Relaxed structures from a DFT study of Hf at the coincidence interface of Mo(110) with Ru(0001)

They can include metastable forms and reference structures, such as a clean host or a free molecule. Learned potentials proposed many of the starting structures, and made any amorphous part.

A periodic cell (HfMo89Ru64), relaxed in r2SCAN with the first 31 atoms held:
154
Lattice="-5.4571 -7.7175 0 11.8238 -2.5725 0 -0.0549 -0.0776 21.9907" pbc="T T T"
Ru -0.762 -8.306 18.39
Ru -5.352 -7.652 18.4
Ru 6.519 -7.525 18.443
Ru 1.784 -7.045 18.424
Ru 4.373 -6.079 18.427
Ru -0.421 -5.485 18.424
Ru 6.842 -4.699 18.4
Ru 9.372 -3.754 18.443
Ru 4.514 -3.25 18.439
Ru -0.374 -2.723 18.427
Ru 2.247 -1.646 18.439
Ru 4.053 -8.742 18.524
Ru -2.884 -6.584 18.488
Ru 9.046 -6.485 18.524
Ru 7.026 -2.016 18.488
Ru 2.083 -4.283 18.559
Mo -3.232 -7.916 20.695
Mo 2.267 -7.928 20.73
Mo 4.991 -7.882 20.741
Mo 7.729 -7.918 20.704
Mo -0.415 -7.815 20.73
Mo 1.317 -5.367 20.724
Mo 6.768 -5.431 20.709
Mo -1.415 -5.324 20.73
Mo 4.039 -5.251 20.724
Mo 9.545 -5.314 20.741
Mo 0.518 -2.761 20.724
Mo 5.887 -2.788 20.695
Mo 11.262 -2.821 20.709
Mo 3.181 -2.73 20.727
Mo 8.598 -2.744 20.704
Mo 1.398 -9.118 0.945
Mo 6.851 -9.127 0.947
Mo -2.244 -6.543 0.944
Mo 5.039 -3.968 0.947
Mo 7.757 -3.979 0.948
Mo 4.133 -1.388 0.947
Mo 4.122 -9.124 0.952
Mo 5.944 -6.551 0.96
Mo 0.495 -6.538 0.972
Mo 3.213 -6.536 0.961
Mo 8.666 -6.548 0.95
Mo -0.414 -3.972 0.96
Mo 2.31 -3.964 0.964
Mo 10.488 -3.976 0.958
Mo 1.399 -1.393 0.95
Mo -3.146 -7.834 3.178
Mo -0.418 -7.826 3.175
Mo 2.312 -7.832 3.174
Mo 5.036 -7.832 3.173
Mo 7.767 -7.837 3.175
Mo -1.33 -5.256 3.169
Mo 1.401 -5.253 3.183
Mo 4.132 -5.255 3.173
Mo 6.855 -5.262 3.167
Mo 9.589 -5.262 3.178
Mo 0.494 -2.68 3.179
Mo 3.224 -2.681 3.174
Mo 5.947 -2.685 3.174
Mo 8.674 -2.689 3.171
Mo 11.401 -2.69 3.168
Mo 1.404 -9.118 5.394
Mo 4.133 -9.119 5.395
Mo 6.854 -9.119 5.393
Mo -2.235 -6.547 5.404
Mo 0.495 -6.542 5.399
Mo 3.225 -6.54 5.399
Mo 5.949 -6.547 5.396
Mo 8.679 -6.545 5.394
Mo -0.411 -3.968 5.41
Mo 2.322 -3.969 5.402
Mo 5.044 -3.972 5.4
Mo 7.768 -3.973 5.393
Mo 10.494 -3.973 5.4
Mo 1.403 -1.398 5.396
Mo 4.139 -1.4 5.405
Mo -3.128 -7.818 7.61
Mo -0.401 -7.826 7.603
Mo 2.324 -7.827 7.619
Mo 5.034 -7.828 7.605
Mo 7.775 -7.834 7.611
Mo -1.323 -5.254 7.622
Mo 1.416 -5.255 7.618
Mo 4.144 -5.259 7.624
Mo 6.864 -5.268 7.617
Mo 9.583 -5.263 7.609
Mo 0.486 -2.699 7.616
Mo 3.228 -2.676 7.635
Mo 5.963 -2.692 7.624
Mo 8.67 -2.68 7.614
Mo 11.409 -2.693 7.63
Mo 6.846 -9.075 9.827
Mo 0.479 -6.58 9.821
Mo 5.98 -6.636 9.839
Mo 7.741 -3.988 9.834
Mo 4.274 -1.32 9.846
Mo 1.444 -9.158 9.857
Mo 4.149 -9.08 9.858
Mo -2.283 -6.533 9.86
Mo 3.234 -6.482 9.865
Mo 8.718 -6.522 9.857
Mo -0.364 -3.977 9.867
Mo 2.334 -4.048 9.871
Mo 5.024 -3.988 9.871
Mo 10.343 -3.988 9.854
Hf 1.41 -1.427 9.958
Ru 8.074 -7.748 12.031
Ru 1.151 -5.6 12.048
Ru 8.628 -2.355 12.025
Ru 0.811 -8.311 12.147
Ru -1.296 -6.812 12.142
Ru 3.633 -4.581 12.142
Ru 6.161 -3.357 12.1
Ru 3.721 -1.915 12.134
Ru 5.667 -8.874 12.158
Ru -3.882 -7.778 12.182
Ru 3.362 -7.354 12.163
Ru 5.847 -6.001 12.183
Ru 8.377 -5.001 12.155
Ru -1.251 -4.068 12.163
Ru 1.28 -2.973 12.186
Ru -0.798 -1.295 12.182
Ru -0.741 -8.266 14.231
Ru 6.551 -7.538 14.246
Ru 1.788 -7.072 14.233
Ru -0.458 -5.476 14.232
Ru 9.334 -3.717 14.247
Ru 4.538 -3.266 14.249
Ru 7.038 -2.064 14.242
Ru 6.36 -10.259 14.274
Ru 4.061 -8.739 14.285
Ru -2.933 -6.576 14.257
Ru 9.034 -6.463 14.288
Ru 4.286 -6.001 14.255
Ru 6.829 -4.795 14.251
Ru 2.052 -4.341 14.282
Ru -0.286 -2.765 14.265
Ru 2.209 -1.624 14.255
Ru 5.642 -8.834 16.345
Ru 0.867 -8.361 16.33
Ru -3.833 -7.88 16.308
Ru 8.134 -7.748 16.323
Ru -1.357 -6.784 16.331
Ru 5.909 -6.087 16.341
Ru 1.138 -5.612 16.298
Ru 8.417 -5.011 16.342
Ru 3.626 -4.559 16.34
Ru 10.918 -3.844 16.345
Ru 6.114 -3.339 16.299
Ru 1.302 -2.921 16.341
Ru 8.608 -2.3 16.322
Ru 3.803 -1.841 16.306
Ru 3.364 -7.287 16.352
Ru -1.185 -4.069 16.351

A periodic cell (HfMo89Ru64), relaxed in r2SCAN with the first 31 atoms held:
154
Lattice="-5.4571 -7.7175 0 11.8238 -2.5725 0 -0.0549 -0.0776 21.9907" pbc="T T T"
Ru -0.762 -8.306 18.39
Ru -5.352 -7.652 18.4
Ru 6.519 -7.525 18.443
Ru 1.784 -7.045 18.424
Ru 4.373 -6.079 18.427
Ru -0.421 -5.485 18.424
Ru 6.842 -4.699 18.4
Ru 9.372 -3.754 18.443
Ru 4.514 -3.25 18.439
Ru -0.374 -2.723 18.427
Ru 2.247 -1.646 18.439
Ru 4.053 -8.742 18.524
Ru -2.884 -6.584 18.488
Ru 9.046 -6.485 18.524
Ru 7.026 -2.016 18.488
Ru 2.083 -4.283 18.559
Mo -3.232 -7.916 20.695
Mo 2.267 -7.928 20.73
Mo 4.991 -7.882 20.741
Mo 7.729 -7.918 20.704
Mo -0.415 -7.815 20.73
Mo 1.317 -5.367 20.724
Mo 6.768 -5.431 20.709
Mo -1.415 -5.324 20.73
Mo 4.039 -5.251 20.724
Mo 9.545 -5.314 20.741
Mo 0.518 -2.761 20.724
Mo 5.887 -2.788 20.695
Mo 11.262 -2.821 20.709
Mo 3.181 -2.73 20.727
Mo 8.598 -2.744 20.704
Mo 1.392 -9.125 0.943
Mo 6.843 -9.133 0.948
Mo -2.251 -6.55 0.94
Mo 5.034 -3.975 0.947
Mo 7.749 -3.986 0.947
Mo 1.391 -1.398 0.948
Mo 4.125 -1.394 0.947
Mo 4.115 -9.132 0.953
Mo 5.934 -6.557 0.957
Mo 8.66 -6.556 0.954
Mo 0.486 -6.543 0.974
Mo 3.207 -6.544 0.96
Mo -0.422 -3.977 0.959
Mo 2.303 -3.971 0.964
Mo 10.48 -3.983 0.961
Mo -3.163 -7.845 3.178
Mo -0.431 -7.84 3.17
Mo 2.297 -7.845 3.172
Mo 5.024 -7.847 3.177
Mo 7.751 -7.848 3.167
Mo -1.346 -5.268 3.175
Mo 1.389 -5.268 3.177
Mo 4.118 -5.269 3.174
Mo 6.843 -5.276 3.171
Mo 9.573 -5.273 3.177
Mo 0.48 -2.695 3.177
Mo 3.209 -2.695 3.172
Mo 5.933 -2.699 3.174
Mo 8.659 -2.702 3.172
Mo 11.387 -2.704 3.17
Mo 1.384 -9.137 5.396
Mo 4.107 -9.137 5.392
Mo 6.836 -9.145 5.404
Mo -2.257 -6.564 5.395
Mo 0.475 -6.562 5.393
Mo 3.205 -6.561 5.397
Mo 5.929 -6.568 5.4
Mo 8.658 -6.563 5.4
Mo -0.428 -3.992 5.4
Mo 2.297 -3.987 5.405
Mo 5.024 -3.991 5.395
Mo 7.744 -3.99 5.397
Mo 10.477 -3.997 5.399
Mo 1.386 -1.422 5.396
Mo 4.114 -1.416 5.401
Mo -3.163 -7.861 7.625
Mo -0.438 -7.852 7.6
Mo 2.29 -7.852 7.611
Mo 5.01 -7.855 7.606
Mo 7.746 -7.865 7.615
Mo -1.347 -5.287 7.611
Mo 1.398 -5.283 7.608
Mo 4.112 -5.282 7.632
Mo 6.828 -5.294 7.617
Mo 9.557 -5.307 7.598
Mo 0.474 -2.708 7.642
Mo 3.213 -2.708 7.625
Mo 5.92 -2.705 7.621
Mo 8.657 -2.717 7.627
Mo 11.384 -2.706 7.609
Mo 6.835 -9.166 9.833
Mo 0.451 -6.612 9.808
Mo 8.673 -6.574 9.85
Mo -0.362 -4.086 9.848
Mo 7.623 -4.034 9.842
Mo 4.17 -1.335 9.844
Mo 1.396 -9.199 9.855
Mo 4.079 -9.039 9.855
Mo 5.931 -6.684 9.851
Mo -2.317 -6.572 9.857
Mo 3.196 -6.509 9.865
Mo 2.289 -4.001 9.878
Mo 4.996 -4.012 9.869
Hf 10.367 -4.041 9.937
Mo 1.443 -1.451 9.877
Ru 8.083 -7.759 12.033
Ru 1.162 -5.595 12.033
Ru 8.633 -2.351 12.028
Ru 5.665 -8.865 12.146
Ru 0.819 -8.297 12.137
Ru -3.879 -7.82 12.111
Ru -1.28 -6.805 12.133
Ru 3.649 -4.579 12.129
Ru -1.255 -4.02 12.144
Ru 6.157 -3.35 12.119
Ru 1.258 -2.905 12.126
Ru 3.386 -7.329 12.181
Ru 5.866 -5.981 12.181
Ru 8.395 -4.995 12.16
Ru 3.748 -1.909 12.163
Ru -0.781 -1.27 12.313
Ru -0.733 -8.257 14.225
Ru 6.56 -7.533 14.242
Ru 1.795 -7.063 14.229
Ru -2.93 -6.579 14.244
Ru -0.456 -5.462 14.22
Ru 7.045 -2.059 14.246
Ru 6.389 -10.225 14.282
Ru 4.068 -8.735 14.284
Ru 9.041 -6.467 14.285
Ru 4.298 -5.99 14.256
Ru 6.839 -4.788 14.262
Ru 2.048 -4.328 14.261
Ru 9.315 -3.708 14.267
Ru 4.541 -3.267 14.254
Ru -0.265 -2.787 14.282
Ru 2.211 -1.618 14.253
Ru 5.644 -8.827 16.347
Ru 0.871 -8.355 16.327
Ru -3.823 -7.876 16.308
Ru 8.139 -7.75 16.322
Ru -1.354 -6.778 16.328
Ru 5.915 -6.084 16.341
Ru 1.141 -5.607 16.291
Ru 8.422 -5.015 16.348
Ru 3.622 -4.555 16.336
Ru 10.925 -3.838 16.344
Ru 6.116 -3.334 16.303
Ru 1.314 -2.921 16.342
Ru 8.61 -2.291 16.329
Ru 3.809 -1.836 16.308
Ru 3.367 -7.28 16.35
Ru -1.184 -4.073 16.357

A periodic cell (HfMo89Ru64), relaxed in r2SCAN with the first 31 atoms held:
154
Lattice="-5.4571 -7.7175 0 11.8238 -2.5725 0 -0.0549 -0.0776 21.9907" pbc="T T T"
Ru -0.762 -8.306 18.39
Ru -5.352 -7.652 18.4
Ru 6.519 -7.525 18.443
Ru 1.784 -7.045 18.424
Ru 4.373 -6.079 18.427
Ru -0.421 -5.485 18.424
Ru 6.842 -4.699 18.4
Ru 9.372 -3.754 18.443
Ru 4.514 -3.25 18.439
Ru -0.374 -2.723 18.427
Ru 2.247 -1.646 18.439
Ru 4.053 -8.742 18.524
Ru -2.884 -6.584 18.488
Ru 9.046 -6.485 18.524
Ru 7.026 -2.016 18.488
Ru 2.083 -4.283 18.559
Mo -3.232 -7.916 20.695
Mo 2.267 -7.928 20.73
Mo 4.991 -7.882 20.741
Mo 7.729 -7.918 20.704
Mo -0.415 -7.815 20.73
Mo 1.317 -5.367 20.724
Mo 6.768 -5.431 20.709
Mo -1.415 -5.324 20.73
Mo 4.039 -5.251 20.724
Mo 9.545 -5.314 20.741
Mo 0.518 -2.761 20.724
Mo 5.887 -2.788 20.695
Mo 11.262 -2.821 20.709
Mo 3.181 -2.73 20.727
Mo 8.598 -2.744 20.704
Mo 1.401 -9.108 0.943
Mo 6.854 -9.117 0.947
Mo -2.241 -6.533 0.943
Mo 5.045 -3.959 0.944
Mo 7.759 -3.969 0.947
Mo 1.401 -1.381 0.945
Mo 4.136 -1.379 0.948
Mo 4.125 -9.115 0.953
Mo 0.497 -6.528 0.977
Mo 3.216 -6.527 0.959
Mo 5.945 -6.54 0.961
Mo 8.671 -6.539 0.952
Mo -0.41 -3.962 0.959
Mo 2.314 -3.954 0.965
Mo 10.492 -3.967 0.96
Mo -3.136 -7.814 3.178
Mo -0.409 -7.806 3.173
Mo 2.318 -7.812 3.175
Mo 5.043 -7.813 3.174
Mo 7.773 -7.816 3.171
Mo -1.323 -5.238 3.174
Mo 1.409 -5.237 3.183
Mo 4.135 -5.234 3.18
Mo 6.861 -5.242 3.167
Mo 9.592 -5.242 3.174
Mo 0.503 -2.665 3.181
Mo 3.231 -2.661 3.169
Mo 5.952 -2.664 3.178
Mo 8.68 -2.67 3.17
Mo 11.409 -2.671 3.166
Mo 1.417 -9.091 5.394
Mo 4.141 -9.09 5.394
Mo 6.871 -9.093 5.391
Mo -2.226 -6.515 5.396
Mo 0.506 -6.515 5.399
Mo 3.239 -6.518 5.401
Mo 5.961 -6.52 5.396
Mo 8.69 -6.518 5.394
Mo -0.408 -3.939 5.399
Mo 2.325 -3.944 5.418
Mo 5.052 -3.943 5.401
Mo 7.777 -3.945 5.392
Mo 10.507 -3.947 5.398
Mo 1.414 -1.371 5.4
Mo 4.144 -1.369 5.413
Mo -3.133 -7.795 7.628
Mo -0.401 -7.802 7.593
Mo 2.336 -7.788 7.63
Mo 5.065 -7.803 7.605
Mo 7.787 -7.799 7.608
Mo -1.304 -5.215 7.631
Mo 1.439 -5.194 7.6
Mo 4.161 -5.219 7.63
Mo 6.876 -5.23 7.615
Mo 9.596 -5.22 7.603
Mo 5.97 -2.653 7.629
Mo 8.691 -2.651 7.609
Mo 11.419 -2.655 7.616
Mo 0.512 -2.639 7.631
Mo 3.245 -2.639 7.635
Mo 6.873 -9.106 9.829
Mo 6.015 -6.597 9.838
Mo 7.766 -3.949 9.828
Mo 10.419 -3.923 9.838
Mo 4.195 -1.292 9.85
Mo 1.456 -9.19 9.863
Mo 4.156 -9.039 9.855
Mo -2.33 -6.51 9.86
Hf 0.493 -6.538 9.902
Mo 8.733 -6.485 9.855
Mo 3.344 -6.432 9.859
Mo 2.332 -3.937 9.895
Mo 5.04 -3.941 9.882
Mo -0.363 -3.814 9.858
Mo 1.424 -1.385 9.886
Ru 8.078 -7.759 12.023
Ru 8.63 -2.361 12.024
Ru 5.66 -8.884 12.145
Ru -3.897 -7.831 12.115
Ru 8.368 -5.014 12.146
Ru 3.638 -4.584 12.138
Ru -1.24 -4.125 12.148
Ru 6.181 -3.381 12.112
Ru 1.274 -2.915 12.137
Ru 0.806 -8.362 12.168
Ru 3.333 -7.36 12.15
Ru -1.337 -6.841 12.166
Ru 5.829 -6.023 12.189
Ru 1.175 -5.555 12.153
Ru 3.739 -1.93 12.152
Ru -0.813 -1.322 12.191
Ru -0.743 -8.277 14.243
Ru 6.552 -7.551 14.238
Ru 1.786 -7.087 14.242
Ru -0.466 -5.493 14.243
Ru 9.331 -3.728 14.238
Ru 6.368 -10.272 14.255
Ru 4.062 -8.743 14.276
Ru -2.95 -6.588 14.251
Ru 9.039 -6.474 14.274
Ru 4.282 -6.011 14.261
Ru 6.828 -4.812 14.253
Ru 2.046 -4.333 14.282
Ru 4.541 -3.279 14.255
Ru -0.282 -2.783 14.261
Ru 7.043 -2.078 14.251
Ru 2.203 -1.626 14.255
Ru 5.642 -8.843 16.34
Ru 0.865 -8.368 16.335
Ru -3.837 -7.883 16.305
Ru 8.134 -7.755 16.318
Ru 3.364 -7.293 16.349
Ru -1.366 -6.791 16.335
Ru 5.91 -6.097 16.34
Ru 1.139 -5.614 16.304
Ru 8.419 -5.019 16.34
Ru 3.625 -4.564 16.34
Ru -1.187 -4.076 16.348
Ru 10.917 -3.849 16.34
Ru 6.116 -3.346 16.303
Ru 1.301 -2.921 16.339
Ru 8.612 -2.306 16.319
Ru 3.803 -1.845 16.309

A periodic cell (HfMo89Ru64), relaxed in r2SCAN with the first 31 atoms held:
154
Lattice="-5.4571 -7.7175 0 11.8238 -2.5725 0 -0.0549 -0.0776 21.9907" pbc="T T T"
Ru -0.762 -8.306 18.39
Ru -5.352 -7.652 18.4
Ru 6.519 -7.525 18.443
Ru 1.784 -7.045 18.424
Ru 4.373 -6.079 18.427
Ru -0.421 -5.485 18.424
Ru 6.842 -4.699 18.4
Ru 9.372 -3.754 18.443
Ru 4.514 -3.25 18.439
Ru -0.374 -2.723 18.427
Ru 2.247 -1.646 18.439
Ru 4.053 -8.742 18.524
Ru -2.884 -6.584 18.488
Ru 9.046 -6.485 18.524
Ru 7.026 -2.016 18.488
Ru 2.083 -4.283 18.559
Mo -3.232 -7.916 20.695
Mo 2.267 -7.928 20.73
Mo 4.991 -7.882 20.741
Mo 7.729 -7.918 20.704
Mo -0.415 -7.815 20.73
Mo 1.317 -5.367 20.724
Mo 6.768 -5.431 20.709
Mo -1.415 -5.324 20.73
Mo 4.039 -5.251 20.724
Mo 9.545 -5.314 20.741
Mo 0.518 -2.761 20.724
Mo 5.887 -2.788 20.695
Mo 11.262 -2.821 20.709
Mo 3.181 -2.73 20.727
Mo 8.598 -2.744 20.704
Mo 1.398 -9.115 0.943
Mo 6.85 -9.124 0.947
Mo -2.244 -6.54 0.943
Mo 5.039 -3.965 0.947
Mo 7.756 -3.976 0.947
Mo 1.399 -1.389 0.947
Mo 4.133 -1.384 0.949
Mo 4.12 -9.121 0.953
Mo 0.494 -6.533 0.975
Mo 3.214 -6.534 0.958
Mo 5.941 -6.547 0.96
Mo 8.668 -6.547 0.953
Mo -0.415 -3.967 0.957
Mo 2.311 -3.96 0.965
Mo 10.488 -3.974 0.96
Mo -3.148 -7.827 3.176
Mo -0.419 -7.823 3.173
Mo 2.308 -7.826 3.177
Mo 5.035 -7.826 3.174
Mo 7.764 -7.83 3.17
Mo -1.33 -5.253 3.176
Mo 1.401 -5.251 3.176
Mo 6.854 -5.257 3.165
Mo 9.586 -5.256 3.174
Mo 4.129 -5.248 3.178
Mo 0.494 -2.678 3.178
Mo 3.222 -2.674 3.176
Mo 5.946 -2.68 3.175
Mo 8.671 -2.683 3.171
Mo 11.401 -2.685 3.165
Mo 1.404 -9.111 5.396
Mo 4.13 -9.11 5.389
Mo 6.858 -9.112 5.397
Mo -2.239 -6.535 5.394
Mo 0.494 -6.534 5.405
Mo 3.221 -6.531 5.404
Mo 5.948 -6.539 5.396
Mo 8.678 -6.538 5.389
Mo -0.41 -3.962 5.404
Mo 2.318 -3.954 5.412
Mo 5.048 -3.966 5.395
Mo 7.766 -3.966 5.396
Mo 10.496 -3.968 5.395
Mo 1.397 -1.384 5.396
Mo 4.134 -1.388 5.403
Mo -3.142 -7.828 7.634
Mo -0.407 -7.805 7.596
Mo 2.328 -7.82 7.618
Mo 5.036 -7.822 7.609
Mo 7.769 -7.823 7.608
Mo 4.137 -5.251 7.627
Mo 6.869 -5.264 7.611
Mo 9.59 -5.254 7.608
Mo -1.328 -5.238 7.619
Mo 1.411 -5.24 7.622
Mo 0.491 -2.673 7.629
Mo 3.22 -2.682 7.61
Mo 5.947 -2.677 7.634
Mo 8.682 -2.681 7.608
Mo 11.391 -2.674 7.613
Mo 6.859 -9.128 9.829
Mo 5.971 -6.633 9.841
Mo 0.491 -6.544 9.818
Mo 7.756 -3.972 9.83
Mo 10.404 -3.979 9.845
Mo 1.515 -9.145 9.858
Mo 4.145 -9.068 9.856
Mo 3.23 -6.467 9.872
Mo 8.712 -6.507 9.854
Mo -2.307 -6.445 9.861
Mo 5.053 -4.051 9.855
Mo 2.32 -3.955 9.891
Mo -0.357 -3.938 9.868
Mo 1.322 -1.411 9.859
Hf 4.201 -1.297 9.936
Ru 8.07 -7.756 12.032
Ru 1.149 -5.595 12.04
Ru 8.634 -2.366 12.034
Ru 5.665 -8.873 12.149
Ru 0.809 -8.312 12.146
Ru -3.863 -7.851 12.088
Ru -1.293 -6.823 12.146
Ru 3.65 -4.595 12.136
Ru 6.148 -3.353 12.083
Ru 1.257 -2.909 12.136
Ru 3.367 -7.36 12.163
Ru 5.849 -6.01 12.191
Ru 8.379 -5.006 12.15
Ru -1.253 -4.088 12.158
Ru -0.809 -1.299 12.196
Ru 3.717 -1.957 12.275
Ru 6.557 -7.548 14.242
Ru 1.789 -7.073 14.233
Ru -2.945 -6.587 14.238
Ru -0.454 -5.485 14.232
Ru 9.331 -3.724 14.244
Ru 7.041 -2.073 14.238
Ru 6.378 -10.264 14.255
Ru 4.066 -8.746 14.282
Ru -0.73 -8.258 14.257
Ru 9.034 -6.472 14.281
Ru 4.287 -6.008 14.261
Ru 6.831 -4.798 14.253
Ru 2.046 -4.334 14.274
Ru 4.562 -3.299 14.272
Ru -0.281 -2.776 14.263
Ru 2.177 -1.614 14.272
Ru 5.646 -8.841 16.341
Ru 0.873 -8.365 16.332
Ru -3.836 -7.874 16.31
Ru 8.136 -7.755 16.32
Ru -1.365 -6.782 16.332
Ru 5.914 -6.092 16.341
Ru 1.139 -5.614 16.296
Ru 8.419 -5.015 16.341
Ru 3.623 -4.567 16.343
Ru 10.92 -3.843 16.341
Ru 6.126 -3.343 16.308
Ru 1.299 -2.925 16.343
Ru 8.612 -2.303 16.321
Ru 3.803 -1.846 16.31
Ru 3.366 -7.292 16.351
Ru -1.186 -4.074 16.351

A periodic cell (HfMo89Ru64), relaxed in r2SCAN with the first 31 atoms held:
154
Lattice="-5.4571 -7.7175 0 11.8238 -2.5725 0 -0.0549 -0.0776 21.9907" pbc="T T T"
Ru -0.762 -8.306 18.39
Ru -5.352 -7.652 18.4
Ru 6.519 -7.525 18.443
Ru 1.784 -7.045 18.424
Ru 4.373 -6.079 18.427
Ru -0.421 -5.485 18.424
Ru 6.842 -4.699 18.4
Ru 9.372 -3.754 18.443
Ru 4.514 -3.25 18.439
Ru -0.374 -2.723 18.427
Ru 2.247 -1.646 18.439
Ru 4.053 -8.742 18.524
Ru -2.884 -6.584 18.488
Ru 9.046 -6.485 18.524
Ru 7.026 -2.016 18.488
Ru 2.083 -4.283 18.559
Mo -3.232 -7.916 20.695
Mo 2.267 -7.928 20.73
Mo 4.991 -7.882 20.741
Mo 7.729 -7.918 20.704
Mo -0.415 -7.815 20.73
Mo 1.317 -5.367 20.724
Mo 6.768 -5.431 20.709
Mo -1.415 -5.324 20.73
Mo 4.039 -5.251 20.724
Mo 9.545 -5.314 20.741
Mo 0.518 -2.761 20.724
Mo 5.887 -2.788 20.695
Mo 11.262 -2.821 20.709
Mo 3.181 -2.73 20.727
Mo 8.598 -2.744 20.704
Mo 1.397 -9.109 0.944
Mo 6.849 -9.116 0.944
Mo -2.245 -6.534 0.944
Mo 5.038 -3.959 0.947
Mo 7.756 -3.97 0.947
Mo 1.398 -1.383 0.948
Mo 4.133 -1.38 0.944
Mo 4.123 -9.116 0.953
Mo 0.492 -6.527 0.974
Mo 3.212 -6.527 0.959
Mo 5.943 -6.542 0.96
Mo 8.668 -6.54 0.952
Mo -0.415 -3.962 0.961
Mo 2.309 -3.954 0.964
Mo 10.487 -3.967 0.959
Mo -3.146 -7.814 3.171
Mo -0.42 -7.809 3.174
Mo 2.31 -7.814 3.172
Mo 5.035 -7.815 3.173
Mo 7.767 -7.817 3.174
Mo -1.33 -5.237 3.176
Mo 1.401 -5.239 3.18
Mo 4.13 -5.237 3.173
Mo 6.853 -5.244 3.165
Mo 9.585 -5.243 3.176
Mo 0.492 -2.665 3.179
Mo 3.219 -2.663 3.177
Mo 5.945 -2.667 3.174
Mo 8.671 -2.671 3.169
Mo 11.403 -2.674 3.17
Mo 1.4 -9.091 5.392
Mo 4.131 -9.092 5.389
Mo 6.861 -9.096 5.395
Mo -2.233 -6.516 5.404
Mo 0.498 -6.518 5.397
Mo 3.221 -6.514 5.402
Mo 5.949 -6.521 5.394
Mo 8.674 -6.515 5.391
Mo -0.415 -3.942 5.401
Mo 2.317 -3.945 5.406
Mo 5.04 -3.947 5.394
Mo 7.764 -3.948 5.394
Mo 10.491 -3.947 5.398
Mo 1.402 -1.374 5.407
Mo 4.132 -1.37 5.408
Mo -3.137 -7.797 7.631
Mo -0.408 -7.798 7.604
Mo 2.327 -7.8 7.611
Mo 5.041 -7.801 7.605
Mo 7.772 -7.802 7.611
Mo -1.329 -5.23 7.608
Mo 1.402 -5.214 7.629
Mo 4.142 -5.23 7.623
Mo 6.85 -5.229 7.612
Mo 9.589 -5.228 7.62
Mo 5.95 -2.653 7.629
Mo 0.504 -2.625 7.616
Mo 3.237 -2.646 7.63
Mo 8.662 -2.643 7.602
Mo 11.402 -2.647 7.614
Mo 6.87 -9.1 9.83
Mo 4.133 -9.031 9.848
Mo 0.512 -6.606 9.82
Mo 5.972 -6.612 9.84
Mo 8.644 -6.483 9.849
Mo 7.74 -3.954 9.834
Mo 10.365 -3.834 9.841
Mo 4.2 -1.273 9.848
Mo 1.423 -9.134 9.858
Mo -2.284 -6.498 9.862
Mo 3.233 -6.445 9.862
Mo 5.019 -3.951 9.875
Hf -0.353 -3.882 9.95
Mo 2.398 -3.931 9.876
Mo 1.433 -1.371 9.884
Ru 8.064 -7.765 12.033
Ru 1.171 -5.61 12.042
Ru 8.627 -2.366 12.017
Ru 5.659 -8.9 12.141
Ru -3.89 -7.837 12.112
Ru -1.288 -6.824 12.134
Ru 3.645 -4.596 12.15
Ru 6.17 -3.372 12.11
Ru 3.741 -1.94 12.146
Ru 0.815 -8.322 12.156
Ru 3.365 -7.36 12.156
Ru 5.853 -6.02 12.191
Ru 8.379 -5.018 12.151
Ru 1.307 -2.932 12.16
Ru -0.786 -1.369 12.167
Ru -1.308 -4.119 12.259
Ru 6.368 -10.284 14.247
Ru -0.741 -8.277 14.231
Ru 6.55 -7.559 14.242
Ru 1.792 -7.078 14.239
Ru -2.938 -6.593 14.246
Ru -0.437 -5.514 14.25
Ru 9.342 -3.729 14.236
Ru 7.044 -2.075 14.241
Ru 4.066 -8.753 14.278
Ru 9.019 -6.47 14.309
Ru 4.29 -6.014 14.261
Ru 6.831 -4.807 14.256
Ru 2.054 -4.349 14.274
Ru 4.545 -3.282 14.254
Ru -0.263 -2.784 14.278
Ru 2.209 -1.629 14.259
Ru 5.643 -8.849 16.34
Ru 0.87 -8.368 16.331
Ru -3.835 -7.885 16.302
Ru 8.13 -7.764 16.324
Ru 3.368 -7.296 16.35
Ru -1.362 -6.793 16.331
Ru 5.912 -6.096 16.342
Ru 1.148 -5.617 16.306
Ru 8.416 -5.011 16.343
Ru 3.626 -4.567 16.341
Ru 6.119 -3.344 16.301
Ru 1.31 -2.929 16.344
Ru 8.613 -2.307 16.319
Ru 3.808 -1.847 16.309
Ru -0.905 -1.28 16.339
Ru -1.183 -4.079 16.353
